First-principles data

An O atom (bonded to 3 In and 1 Ga; 2.80 Å from the defect) at an O vacancy holding two H (charge +2; as one H on metal and a hydroxyl; the missing O was bonded to 2 In and 1 Ga; nearest metals Ga at 1.9 Å, In at 2.2 Å, In at 2.2 Å, In at 3.4 Å and In at 3.7 Å) in a-In-Ga-O (cation ratio In:Ga = 2:1) was studied in r2SCAN meta-GGA (remark: such values missed their lab check; a learned potential made the glass), where its electric quadrupole coupling constant C_Q of the O-17 nucleus equals -2.89 MHz and its quadrupolar asymmetry equals 0.71.